Relaxed structures from a DFT study of interstitial H near the interface of ZrO2/SiO2 on Si(001)

They can include metastable forms and reference structures, such as a clean host or a free molecule. Learned potentials proposed many of the starting structures, and made any amorphous part.

A periodic cell (H5O130Si122Zr33, charge -1), relaxed in r2SCAN:
290
Lattice="10.8885 0 0 0 10.8885 0 1.0815 -0.3679 38.1182" pbc="T T T"
O 2.865 2.727 0.191
O 8.32 8.112 0.249
Si 4.044 3.853 0.312
Si 9.467 9.265 0.297
Si 1.6 1.73 0.444
Si 2.004 7.032 0.399
Si 4.104 9.376 0.442
Si 7.202 6.967 0.526
Si 7.518 1.792 0.588
Si 9.189 3.572 0.632
Si 2.83 0.044 1.637
Si 0.247 8.137 1.569
Si 8.488 0.017 1.743
Si 5.682 2.774 1.677
Si 3.034 5.455 1.748
Si 8.311 5.376 1.824
Si 5.634 8.189 1.772
Si 0.106 2.756 1.883
Si 4.276 1.37 2.998
Si 9.787 6.786 3.023
Si 1.533 9.522 3.023
Si 1.565 4.15 3.097
Si 7.036 9.568 3.073
Si 9.786 1.289 3.224
Si 6.93 4.095 3.186
Si 4.343 6.798 3.157
Si 5.63 0.019 4.41
Si 2.931 2.728 4.4
Si 2.912 8.182 4.414
Si 8.404 8.158 4.393
Si 8.35 2.698 4.47
Si 0.216 5.481 4.466
Si 0.258 10.826 4.519
Si 5.645 5.458 4.56
Si 1.608 1.363 5.813
Si 6.98 1.354 5.81
Si 4.251 4.071 5.828
Si 9.734 4.083 5.803
Si 1.567 6.836 5.81
Si 7.058 6.828 5.83
Si 4.285 9.534 5.791
Si 9.734 9.488 5.821
Si 8.36 -0.015 7.141
Si 2.95 0.008 7.187
Si 0.213 2.717 7.159
Si 5.634 2.72 7.165
Si 8.391 5.44 7.19
Si 2.907 5.46 7.161
Si 11.091 8.148 7.19
Si 5.66 8.18 7.164
Si 9.714 1.349 8.503
Si 1.558 4.104 8.521
Si 6.997 4.072 8.525
Si 4.292 6.797 8.518
Si 1.567 9.518 8.525
Si 7.025 9.535 8.533
Si 4.311 1.37 8.552
Si 9.741 6.796 8.566
Si 5.689 0.014 9.896
Si 11.052 -0.033 9.858
Si 8.344 2.694 9.879
Si 2.95 2.773 9.867
Si 5.644 5.433 9.89
Si 11.09 5.428 9.915
Si 2.946 8.167 9.882
Si 8.363 8.162 9.908
Si 1.556 1.368 11.104
Si 9.676 4.068 11.229
Si 1.58 6.807 11.244
Si 4.347 9.523 11.222
Si 7.021 1.349 11.316
Si 4.314 4.092 11.304
Si 6.984 6.799 11.255
Si 9.701 9.524 11.295
Si 2.961 0.071 12.43
Si 11.053 2.64 12.468
Si 8.326 5.437 12.613
Si 2.957 5.501 12.633
Si 11.104 8.158 12.606
Si 8.322 -0.051 12.723
Si 5.673 2.716 12.694
Si 5.671 8.169 12.655
Si 1.525 4.026 13.743
Si 1.66 9.594 13.773
Si 4.272 1.295 13.962
Si 9.774 1.309 13.961
Si 9.726 6.795 13.955
Si 6.998 4.103 14.083
Si 4.242 6.909 14.071
Si 6.992 9.468 14.177
Si 2.619 2.502 15.102
Si 10.935 5.17 15.106
Si 0.547 0.167 15.195
Si 8.72 2.945 15.238
Si 3.268 8.76 15.251
Si 5.087 10.384 15.271
Si 5.824 5.76 15.355
Si 8.232 7.832 15.473
O 1.556 1.376 15.629
O 9.845 4.064 15.696
O 7.047 6.755 15.778
H 0.852 5.803 16.171
O 3.057 3.308 16.437
O 8.188 2.168 16.57
O 11.189 10.227 16.585
H 5.368 -0.07 16.67
O 2.478 8.633 16.707
O 5.061 5.455 16.761
O 8.913 8.099 16.938
Si 1.269 9.339 17.568
O 6.501 3.634 17.829
O 10.019 5.898 17.947
Si 7.848 2.756 18.05
Si 2.582 3.366 17.991
O 1.064 3.98 18.081
Si 5.304 4.673 18.156
Si 9.764 7.485 18.198
O 11.213 8.211 18.221
O 9.229 3.48 18.532
O 2.636 1.881 18.595
O 3.832 4.181 18.661
Si 10.502 4.512 18.663
O 1.958 10.246 18.707
O 7.351 1.604 19.036
O 5.924 5.584 19.333
Si 2.033 0.74 19.561
O 8.944 7.699 19.589
O 11.418 1.232 19.923
O 6.547 10.174 20.005
O 10.748 4.809 20.216
Si 7.456 0.612 20.304
O 9.052 0.308 20.427
O 2.912 0.568 20.895
Si 6.385 5.24 20.857
Si 10.324 1.042 21.08
O 7.848 4.616 21.099
Si 9.238 8.065 21.171
O 10.523 8.963 21.238
Zr 5.933 8.861 21.354
O 5.328 4.17 21.501
O 6.325 6.701 21.556
O 7.04 1.261 21.713
O 3.294 5.774 21.739
O 10.011 2.459 21.87
Zr 9.75 4.523 21.861
O 4.076 8.264 21.922
O 7.857 8.641 21.922
O 9.36 6.675 22.077
O 2.902 3.164 22.21
Si 3.936 4.384 22.265
O 1.487 7.591 22.276
O 10.918 0.274 22.382
Si 2.99 7.188 22.459
O 5.318 10.348 22.651
Zr 3.171 0.996 22.829
Zr 11.411 9.187 23.068
O 11.334 4.831 23.197
Zr 7.623 6.72 23.354
O 2.576 9.985 23.392
H 9.619 9.007 23.527
Zr 6.594 0.878 23.628
O 4.904 1.973 23.715
O 1.602 1.829 23.754
O 3.898 4.616 23.92
O 6.518 5.096 23.933
Zr 10.438 1.564 24.02
O 8.899 4.888 23.956
O 8.413 2.035 24.068
O 3.349 7.218 24.128
O 5.894 7.678 24.078
Zr 1.888 3.839 24.209
Zr 4.383 9.237 24.223
Zr 10.451 6.034 24.841
O 11.484 7.814 24.808
O 10.77 -0.142 24.923
O 8.666 7.371 24.948
O 6.234 10.175 24.98
Zr 7.551 3.661 25.12
Zr 5.058 5.993 25.08
O 3.724 0.338 25.225
O 11.002 3.106 25.329
O 1.402 5.455 25.577
O 6.624 1.7 25.66
Zr 4.569 2.228 25.858
O 2.728 3.024 25.973
O 5.626 4.046 26.031
Zr 2.136 7.325 26.116
O 3.736 8.753 26.152
O 6.663 6.323 26.499
O 3.771 6.021 26.637
O 8.629 9.773 26.625
O 9.822 6.007 26.744
Zr 6.833 -0.212 26.855
Zr 8.306 7.595 26.921
Zr 10.548 10.442 26.904
O 8.019 3.772 27.044
O 1.309 9.147 27.037
Zr 3.065 10.473 27.05
O 1.524 0.821 27.107
O 9.957 1.494 27.184
Zr 0.946 2.761 27.221
O 4.761 0.88 27.497
O 6.498 8.861 27.727
Zr 6.502 4.918 28.014
O 1.859 6.848 28.195
O 9.992 7.967 28.177
O 7.303 1.132 28.338
O 10.42 3.943 28.357
O 2.27 3.752 28.456
Zr 8.915 2.51 28.563
O 4.921 3.638 28.561
Zr 3.35 5.478 28.62
O 8.043 6.178 28.701
Zr 9.991 5.894 28.9
O 5.2 6.393 29.021
O 2.861 9.628 29.034
Zr 0.863 8.54 29.144
O 10.639 10.356 29.058
Zr 5.624 1.858 29.362
O 0.862 1.911 29.592
O 7.301 3.466 29.581
Zr 5.775 8.333 29.556
O 5.423 10.508 29.877
O 3.72 1.503 30.048
O 11.07 6.99 30.315
Zr 2.347 2.97 30.375
O 9.228 1.863 30.485
O 2.869 5.119 30.537
O 7.39 8.206 30.573
Zr 3.595 10.359 30.71
Zr 10.89 0.5 30.782
O 9.563 4.652 30.953
O 4.455 8.488 31.13
O 1.004 9.397 31.075
O 5.855 2.494 31.445
Zr 7.927 3.247 31.584
O 1.968 0.895 31.823
O 1.07 3.699 31.896
Si 7.709 8.427 32.139
Si 10.591 4.519 32.179
O 3.535 3.403 32.257
O 7.086 4.957 32.277
Zr 11.18 7.914 32.332
O 9.178 7.895 32.421
O 9.878 0.074 32.503
O 2.428 7.236 32.472
O 7.441 9.974 32.514
Zr 2.533 5.199 32.65
Si 4.847 2.61 32.716
O 11.229 5.848 32.827
O 7.822 1.726 32.87
O 3.207 9.86 32.941
O 6.529 7.604 32.986
Si 8.403 0.251 33.132
O 4.269 1.144 33.133
Si 2.756 0.503 33.203
O 4.75 5.952 33.19
Zr 4.091 7.986 33.189
O 9.786 3.614 33.305
Si 6.395 5.953 33.305
O 5.452 3.328 34.06
O 11.212 8.732 34.164
O 1.928 0.801 34.528
O 2.42 5.207 34.631
O 7.204 5.832 34.723
O 8.254 0.061 34.761
Si 9.996 3.449 34.949
O 3.415 7.618 35.059
O 11.518 2.899 35.315
O 8.809 2.509 35.487
O 9.647 4.914 35.533
O 9.262 7.471 35.471
O 3.494 2.555 35.562
Si 5.121 2.808 35.578
Si 10.76 8.141 35.581
O 6.207 1.583 35.744
Si 1.964 1.969 35.654
Si 8.493 6.061 35.688
Si 2.435 6.452 35.655
Si 7.819 1.246 35.763
O 11.821 6.986 35.976
O 5.446 3.809 36.834
O 10.802 9.227 36.828
O 1.872 1.266 37.12
O 2.863 5.866 37.121
O 7.858 6 37.189
O 8.158 0.773 37.268
H 10.769 3.636 37.432
H 5.836 9.577 37.35
O 4.104 7.871 38.094

A periodic cell (H5O130Si122Zr33, charge -1), relaxed in r2SCAN:
290
Lattice="10.8885 0 0 0 10.8885 0 1.0815 -0.3679 38.1182" pbc="T T T"
O 2.856 2.757 0.199
O 8.311 8.132 0.231
Si 4.039 3.879 0.318
Si 9.456 9.287 0.294
Si 1.994 7.061 0.416
Si 4.094 9.403 0.441
Si 1.59 1.766 0.468
Si 7.183 6.997 0.511
Si 7.51 1.809 0.576
Si 9.182 3.595 0.63
Si 2.823 0.071 1.639
Si 0.236 8.167 1.573
Si 8.483 0.042 1.74
Si 5.679 2.796 1.672
Si 8.297 5.405 1.807
Si 3.032 5.483 1.755
Si 5.628 8.22 1.77
Si 0.095 2.792 1.898
Si 4.272 1.397 2.997
Si 9.775 6.811 3.017
Si 1.527 9.551 3.023
Si 1.561 4.183 3.104
Si 7.032 9.596 3.071
Si 9.779 1.314 3.224
Si 6.926 4.122 3.177
Si 4.342 6.827 3.157
Si 5.627 0.048 4.406
Si 2.929 2.756 4.398
Si 2.91 8.211 4.408
Si 8.401 8.185 4.389
Si 0.257 -0.033 4.516
Si 8.346 2.728 4.462
Si 0.209 5.514 4.463
Si 5.646 5.485 4.554
Si 1.607 1.39 5.809
Si 6.979 1.385 5.802
Si 4.251 4.099 5.821
Si 9.731 4.111 5.795
Si 1.566 6.869 5.802
Si 7.057 6.854 5.825
Si 9.735 9.516 5.815
Si 4.283 9.562 5.784
Si 8.363 0.018 7.126
Si 0.213 2.747 7.146
Si 2.91 5.494 7.147
Si 2.95 0.035 7.178
Si 5.634 2.748 7.156
Si 8.393 5.468 7.181
Si 0.205 8.18 7.182
Si 5.659 8.208 7.153
Si 4.315 1.393 8.54
Si 9.715 1.382 8.492
Si 1.562 4.136 8.5
Si 6.997 4.101 8.513
Si 4.293 6.828 8.51
Si 1.57 9.547 8.519
Si 7.03 9.565 8.511
Si 9.746 6.826 8.552
Si 11.054 -0.001 9.842
Si 2.955 2.805 9.839
Si 5.697 0.036 9.878
Si 8.344 2.727 9.865
Si 5.649 5.464 9.875
Si 11.101 5.46 9.892
Si 2.951 8.198 9.874
Si 8.367 8.198 9.882
Si 1.563 1.405 11.076
Si 9.683 4.109 11.201
Si 1.585 6.834 11.232
Si 6.995 6.837 11.23
Si 4.365 9.545 11.214
Si 7.024 1.372 11.298
Si 4.316 4.117 11.28
Si 9.7 9.556 11.276
Si 2.983 0.117 12.39
Si 11.053 2.675 12.429
Si 2.966 5.521 12.613
Si 8.351 5.495 12.581
Si 11.103 8.191 12.581
Si 8.322 -0.026 12.707
Si 5.674 2.743 12.665
Si 5.688 8.183 12.652
Si 1.517 4.056 13.711
Si 1.683 9.629 13.708
Si 4.274 1.333 13.949
Si 9.78 1.347 13.924
Si 7.025 4.142 14.013
Si 9.733 6.847 13.962
Si 4.269 6.897 14.065
Si 6.999 9.495 14.178
Si 0.558 0.192 15.123
Si 2.602 2.534 15.071
Si 10.941 5.206 15.085
Si 8.728 2.999 15.182
Si 3.278 8.759 15.175
Si 5.077 10.405 15.246
Si 5.869 5.742 15.345
Si 8.232 7.866 15.502
O 1.558 1.391 15.617
O 9.845 4.107 15.68
O 7.052 6.777 15.786
H 0.841 5.825 16.173
O 3.012 3.394 16.39
O 8.136 2.25 16.503
O 11.158 10.194 16.477
O 2.449 8.576 16.608
H 5.337 -0.066 16.654
O 5.204 5.304 16.763
O 8.87 8.118 17.005
Si 1.258 9.318 17.442
Si 2.557 3.42 17.945
Si 7.897 2.689 18.042
O 9.991 5.934 18.019
O 6.454 3.43 18.086
O 1.056 4.048 18.094
Si 5.329 4.588 18.201
Si 9.773 7.524 18.23
O 11.225 8.232 18.194
O 2.58 1.909 18.48
O 9.234 3.495 18.502
O 1.968 10.252 18.539
O 3.814 4.185 18.654
Si 10.487 4.531 18.687
O 7.699 1.375 18.925
Si 2.019 0.725 19.4
O 5.925 5.552 19.358
O 9.083 7.798 19.694
O 11.401 1.168 19.849
O 6.696 10.117 20.051
Si 7.58 0.574 20.314
O 10.707 4.759 20.257
O 9.123 0.211 20.727
O 2.952 0.509 20.689
Si 6.365 5.187 20.884
Si 10.47 0.983 21.146
O 7.824 4.558 21.13
Si 9.267 7.999 21.302
Zr 6.018 8.826 21.376
O 6.983 1.411 21.549
O 5.293 4.123 21.517
O 6.327 6.653 21.596
O 3.294 5.749 21.735
O 10.395 8.999 21.738
O 10.122 2.375 21.939
Zr 9.716 4.412 21.896
O 4.131 8.279 21.954
O 2.798 3.178 22.122
O 9.412 6.588 22.127
O 7.903 8.537 22.087
Si 3.894 4.341 22.271
O 1.595 7.715 22.274
O 11.336 0.313 22.36
Si 3.058 7.165 22.451
Zr 2.883 1.084 22.592
O 5.632 10.174 22.774
O 11.293 4.741 23.222
Zr 0.734 9.239 23.278
Zr 7.608 6.663 23.386
Zr 6.633 1.1 23.49
O 2.635 10.075 23.528
O 4.534 1.591 23.642
O 1.576 1.853 23.887
O 3.909 4.479 23.937
O 8.84 4.92 23.929
O 8.476 2.143 23.994
O 6.436 5.135 23.965
Zr 10.437 1.544 24.149
O 3.407 7.114 24.085
O 5.957 7.732 24.244
Zr 4.414 9.166 24.175
Zr 1.887 3.824 24.323
H 7.864 9.601 24.411
Zr 10.452 6.01 24.739
O 7.502 10.447 24.696
O 11.463 7.84 24.805
O 8.763 7.452 24.867
O 10.622 10.56 24.866
Zr 7.476 3.637 25.056
Zr 5.042 6.002 25.166
O 11 3.017 25.449
O 4.782 -0.168 25.507
O 1.384 5.45 25.517
Zr 4.662 2.306 25.64
O 6.672 1.662 25.739
O 2.752 2.984 26.015
O 3.563 8.653 26.03
O 5.592 4.091 26.144
Zr 2.08 7.261 26.236
O 6.671 6.397 26.576
Zr 6.733 -0.139 26.724
O 9.872 5.917 26.653
O 3.724 5.999 26.677
Zr 8.461 7.401 26.927
O 8.504 9.52 26.939
O 1.768 0.649 27.01
Zr 10.485 10.229 26.972
O 7.959 3.694 27.078
O 1.308 9.052 27.131
O 10.029 1.296 27.177
Zr 3.389 10.342 27.183
Zr 1.083 2.546 27.315
O 4.682 1.183 27.548
O 5.61 9.364 27.709
Zr 6.554 4.885 28.079
O 1.831 6.73 28.247
O 10.112 7.824 28.183
O 7.284 1.003 28.336
O 10.44 3.817 28.355
Zr 8.884 2.418 28.462
O 2.276 3.725 28.497
Zr 3.453 5.423 28.698
O 8.185 6.065 28.7
O 4.925 3.817 28.768
Zr 10.132 5.768 28.941
O 5.217 6.503 29.017
O 3.008 9.526 29.077
O 10.649 10.254 29.067
Zr 0.942 8.466 29.187
Zr 5.592 1.818 29.359
O 0.948 1.794 29.53
Zr 5.579 8.48 29.525
O 7.312 3.372 29.565
O 5.375 -0.222 30.088
O 3.676 1.544 30.112
O 9.274 1.837 30.424
Zr 2.323 2.987 30.415
O 11.136 6.933 30.363
O 7.318 8.356 30.386
O 2.825 5.148 30.571
Zr 10.87 0.477 30.764
Zr 3.525 10.436 30.814
O 9.591 4.65 30.942
O 1.077 9.394 31.08
O 4.42 8.558 31.192
O 5.85 2.511 31.469
Zr 7.928 3.221 31.55
O 1.916 0.915 31.881
O 1.05 3.708 31.929
Si 7.69 8.461 31.959
Si 10.576 4.538 32.207
O 7.092 4.934 32.246
O 9.173 7.935 32.215
O 3.526 3.436 32.27
Zr 11.168 7.926 32.335
O 9.883 0.044 32.491
O 2.42 7.252 32.511
O 7.44 9.976 32.465
Si 4.835 2.63 32.723
Zr 2.522 5.218 32.681
O 7.855 1.714 32.833
O 6.561 7.593 32.83
O 11.204 5.866 32.868
O 3.167 9.887 33.007
Si 8.401 0.23 33.112
O 4.224 1.171 33.145
O 4.76 5.984 33.183
Si 6.412 5.974 33.24
Zr 4.083 8.003 33.215
Si 2.712 0.53 33.264
O 9.759 3.636 33.316
O 5.438 3.34 34.071
O 11.164 8.754 34.154
O 1.885 0.825 34.584
O 8.222 0.062 34.74
O 2.425 5.224 34.657
O 7.197 5.888 34.675
Si 9.966 3.469 34.96
O 3.414 7.636 35.087
O 11.495 2.94 35.33
O 8.788 2.509 35.478
O 9.603 4.929 35.546
O 9.246 7.493 35.456
O 3.475 2.579 35.577
Si 5.106 2.822 35.588
Si 10.74 8.163 35.58
O 6.187 1.589 35.747
Si 1.938 2.012 35.689
Si 8.462 6.092 35.674
Si 2.426 6.475 35.676
Si 7.799 1.246 35.755
O 11.807 7.009 35.962
O 5.441 3.826 36.838
O 10.791 9.25 36.822
O 2.835 5.889 37.143
O 1.845 1.315 37.153
O 7.814 6.049 37.17
O 8.15 0.777 37.259
H 5.82 9.601 37.345
H 10.771 3.66 37.434
O 4.094 7.894 38.098

A periodic cell (H5O130Si122Zr33, charge +1), relaxed in r2SCAN:
290
Lattice="10.8885 0 0 0 10.8885 0 1.0815 -0.3679 38.1182" pbc="T T T"
O 2.856 2.762 0.165
O 8.312 8.137 0.205
Si 4.033 3.888 0.328
Si 9.448 9.3 0.306
Si 1.982 7.066 0.43
Si 4.082 9.401 0.437
Si 1.589 1.778 0.469
Si 7.182 7.01 0.523
Si 7.505 1.829 0.594
Si 9.177 3.608 0.637
Si 2.818 0.076 1.634
Si 0.229 8.179 1.582
Si 8.473 0.052 1.747
Si 5.671 2.807 1.683
Si 8.295 5.418 1.814
Si 3.024 5.488 1.763
Si 5.621 8.231 1.773
Si 0.095 2.803 1.898
Si 4.265 1.401 3
Si 9.771 6.82 3.026
Si 1.525 9.561 3.028
Si 1.557 4.188 3.113
Si 7.026 9.603 3.078
Si 9.779 1.322 3.225
Si 6.924 4.133 3.183
Si 4.341 6.833 3.161
Si 5.623 0.056 4.414
Si 2.926 2.761 4.406
Si 2.909 8.218 4.412
Si 8.397 8.194 4.399
Si 0.254 -0.025 4.522
Si 8.345 2.736 4.465
Si 0.207 5.522 4.472
Si 5.645 5.492 4.562
Si 1.605 1.395 5.818
Si 6.979 1.393 5.806
Si 4.252 4.104 5.828
Si 9.73 4.116 5.802
Si 1.567 6.875 5.809
Si 7.056 6.859 5.834
Si 9.734 9.523 5.822
Si 4.282 9.567 5.791
Si 8.363 0.028 7.134
Si 2.95 0.038 7.189
Si 0.212 2.752 7.156
Si 5.635 2.752 7.167
Si 2.913 5.5 7.156
Si 8.393 5.472 7.192
Si 0.208 8.186 7.191
Si 5.659 8.214 7.163
Si 9.718 1.384 8.505
Si 1.567 4.139 8.505
Si 6.998 4.103 8.525
Si 4.295 6.833 8.523
Si 1.573 9.55 8.534
Si 7.032 9.573 8.517
Si 4.318 1.393 8.551
Si 9.75 6.829 8.561
Si 2.955 2.806 9.848
Si 5.7 0.034 9.895
Si 11.058 0.001 9.86
Si 8.344 2.727 9.88
Si 5.652 5.468 9.889
Si 11.111 5.463 9.902
Si 2.955 8.202 9.896
Si 8.374 8.21 9.887
Si 1.569 1.406 11.094
Si 9.694 4.109 11.207
Si 7.002 6.853 11.23
Si 4.371 9.547 11.242
Si 7.029 1.365 11.315
Si 4.315 4.116 11.286
Si 1.589 6.834 11.252
Si 9.705 9.555 11.294
Si 2.989 0.124 12.421
Si 11.053 2.67 12.449
Si 2.971 5.516 12.631
Si 8.372 5.519 12.569
Si 11.108 8.191 12.606
Si 8.328 -0.034 12.735
Si 5.671 2.739 12.668
Si 5.701 8.178 12.68
Si 1.517 4.052 13.727
Si 1.694 9.622 13.733
Si 4.285 1.339 13.983
Si 9.79 1.334 13.954
Si 7.041 4.16 13.962
Si 9.742 6.844 13.992
Si 4.287 6.875 14.089
Si 7.014 9.483 14.218
Si 2.596 2.534 15.092
Si 8.716 3.023 15.144
Si 10.943 5.193 15.112
Si 0.573 0.177 15.161
Si 3.301 8.742 15.183
Si 5.088 10.4 15.271
Si 5.898 5.707 15.35
Si 8.24 7.837 15.552
O 1.567 1.382 15.656
O 9.834 4.101 15.706
O 7.052 6.755 15.843
H 0.823 5.789 16.23
O 8.006 2.327 16.438
O 2.958 3.422 16.415
O 11.195 10.178 16.531
O 2.481 8.537 16.624
H 5.331 -0.082 16.687
O 5.273 5.164 16.759
O 8.89 8.044 17.074
Si 1.295 9.269 17.457
Si 7.859 2.625 18.005
Si 2.545 3.391 17.971
O 10.008 5.864 18.144
O 1.04 3.974 18.228
Si 5.322 4.522 18.224
O 11.271 8.174 18.216
O 6.419 3.327 18.271
Si 9.823 7.463 18.275
O 2.634 1.862 18.465
O 9.198 3.401 18.509
O 2.021 10.177 18.585
O 7.75 1.199 18.74
O 3.797 4.164 18.688
Si 10.446 4.427 18.765
Si 2.06 0.684 19.372
O 5.894 5.541 19.365
O 11.434 1.128 19.803
O 9.189 7.763 19.777
O 6.716 10.001 20.001
Si 7.631 0.454 20.142
O 10.556 4.566 20.37
O 9.155 0.082 20.609
O 2.98 0.524 20.7
Si 6.273 5.161 20.891
Si 10.487 0.868 21.065
O 7.71 4.518 21.212
O 6.978 1.37 21.319
Si 9.288 7.883 21.383
Zr 6.057 8.767 21.364
O 5.191 4.094 21.508
O 6.234 6.615 21.637
O 3.264 5.816 21.658
O 10.075 2.207 21.914
Zr 9.543 4.233 21.982
O 4.171 8.351 22.015
O 10.273 8.917 22.04
O 2.694 3.204 22.119
O 7.878 8.407 22.099
Si 3.784 4.383 22.216
O 9.385 6.463 22.2
O 1.625 7.807 22.23
O 11.392 0.209 22.262
Si 3.066 7.214 22.422
Zr 2.873 1.111 22.566
O 5.892 10.102 22.913
Zr 6.745 1.116 23.242
O 11.158 4.674 23.238
Zr 0.806 9.283 23.331
Zr 7.553 6.614 23.424
H 8.599 10.008 23.443
O 8.505 0.062 23.641
O 4.632 1.675 23.594
O 2.748 10.143 23.554
O 8.346 2.536 23.749
O 1.452 1.806 23.785
O 3.766 4.547 23.87
O 6.372 5.016 23.922
Zr 10.288 1.439 24.04
O 8.766 5.007 24.126
O 3.387 7.125 24.06
Zr 4.457 9.138 24.197
Zr 1.769 3.768 24.256
O 5.93 7.638 24.332
Zr 10.45 6.073 24.677
O 8.765 7.515 24.827
O 11.503 7.862 24.829
O 10.803 10.569 24.951
Zr 4.953 5.889 25.105
Zr 7.48 3.728 25.197
O 6.692 1.632 25.422
O 10.91 2.875 25.421
O 4.836 -0.185 25.533
O 1.344 5.425 25.473
Zr 4.548 2.141 25.701
O 2.715 2.928 25.914
O 5.486 3.895 25.986
O 3.589 8.612 26.025
Zr 2.061 7.235 26.226
O 6.738 6.169 26.49
O 9.868 5.995 26.626
O 3.709 5.98 26.671
O 8.357 9.656 26.679
Zr 6.662 -0.037 26.835
Zr 8.417 7.46 26.824
Zr 10.436 10.156 26.976
O 1.901 0.679 27.078
O 7.944 3.703 27.131
O 1.405 9.09 27.145
Zr 3.383 10.243 27.231
O 10.013 1.245 27.275
Zr 1.061 2.496 27.279
O 4.753 1.176 27.538
O 5.639 9.377 27.734
O 10.08 8.091 27.939
Zr 6.609 4.981 28.232
O 1.689 6.658 28.198
O 7.26 1.104 28.338
O 10.458 3.862 28.308
O 2.315 3.677 28.431
Zr 8.961 2.452 28.555
Zr 3.424 5.391 28.675
O 8.236 6.189 28.685
O 4.955 3.853 28.771
Zr 10.198 5.831 28.817
O 5.23 6.518 28.996
O 3.058 9.464 29.122
O 10.691 10.281 29.085
Zr 0.96 8.536 29.184
Zr 5.599 1.89 29.443
O 0.888 1.846 29.532
O 7.355 3.437 29.61
Zr 5.578 8.501 29.584
O 5.388 -0.182 30.089
O 3.665 1.566 30.076
O 11.017 7.048 30.262
Zr 2.289 3.003 30.405
O 7.313 8.363 30.418
O 9.261 1.826 30.462
O 2.74 5.167 30.512
Zr 10.889 0.484 30.808
O 9.626 4.644 30.894
Zr 3.548 10.465 30.856
O 1.111 9.425 31.083
O 4.45 8.605 31.235
O 5.866 2.535 31.48
Zr 7.961 3.271 31.622
O 1.915 0.947 31.867
O 1.064 3.704 31.957
Si 7.687 8.478 32
O 3.557 3.491 32.203
Si 10.591 4.555 32.177
O 7.072 4.977 32.237
O 9.171 7.954 32.24
Zr 11.161 7.965 32.359
O 9.882 0.045 32.5
O 2.429 7.284 32.492
O 7.436 10.002 32.469
Si 4.831 2.671 32.727
Zr 2.538 5.249 32.692
O 7.862 1.73 32.839
O 11.223 5.904 32.788
O 6.552 7.62 32.862
O 3.156 9.924 33.009
Si 8.399 0.245 33.136
O 4.205 1.205 33.096
O 4.742 6.013 33.184
Si 2.697 0.568 33.272
O 9.736 3.685 33.288
Si 6.397 5.998 33.263
Zr 4.066 8.032 33.275
O 5.423 3.374 34.069
O 11.155 8.769 34.157
O 1.86 0.86 34.574
O 2.393 5.251 34.641
O 7.178 5.892 34.684
O 8.22 0.08 34.753
Si 9.953 3.5 34.955
O 3.37 7.645 35.097
O 11.484 2.973 35.297
O 8.77 2.536 35.441
O 9.214 7.523 35.431
O 3.462 2.605 35.539
O 9.596 4.965 35.517
Si 5.096 2.846 35.599
Si 10.707 8.185 35.595
O 6.176 1.609 35.718
Si 1.923 2.045 35.694
Si 8.447 6.116 35.687
Si 2.381 6.48 35.7
Si 7.789 1.273 35.765
O 11.762 7.01 35.942
O 5.434 3.847 36.837
O 10.784 9.269 36.822
O 1.835 1.343 37.144
O 2.799 5.893 37.149
O 7.81 6.059 37.175
O 8.144 0.818 37.26
H 5.806 9.594 37.334
H 10.744 3.659 37.425
O 4.087 7.886 38.082
